{"formula": "tetragonal C14H24FeKN8", "sg": "I4/m", "xc": "r²SCAN+rVV10", "electrons per atom (filled shells, N 2p)": 3.3, "band centre from the valence band top (filled shells, N 2p) [eV]": -3.14, "electrons per atom (filled shells, H 1s)": 0.6, "band centre from the valence band top (filled shells, H 1s) [eV]": -5.37}
{"formula": "monoclinic KNiFe(PO4)2", "sg": "P2_1/c", "xc": "r²SCAN+U", "electrons per atom (filled shells, P 3p)": 1.0, "band centre from the valence band top (filled shells, P 3p) [eV]": -5.25, "electrons per atom (filled shells, O 2p)": 5.1, "band centre from the valence band top (filled shells, O 2p) [eV]": -3.06}
{"formula": "GaCr2O6", "sg": "P42/mnm", "xc": "r²SCAN+U", "electrons per atom (filled shells, O 2p)": 4.8, "band centre from the Fermi level (filled shells, O 2p) [eV]": -3.32}
{"formula": "Ba3In2Sb4", "sg": "Pnnm", "xc": "r²SCAN+rVV10", "electrons per atom (filled shells, Ba 5p)": 6.0, "band centre from the valence band top (filled shells, Ba 5p) [eV]": -13.63, "electrons per atom (filled shells, In 5s)": 1.2, "band centre from the valence band top (filled shells, In 5s) [eV]": -5.81, "electrons per atom (filled shells, In 5p)": 1.9, "electrons per atom (filled shells, Sb 5s)": 1.7}